Calculated properties

## AgNiRu₂ (Cmmm, no. 65), In substitutional on Ag, on 1 of 9 sublattice sites
rev-vdW-DF2 results
remark: doubtful: it includes the strain energy of another functional's geometry
substitution energy: -0.57 eV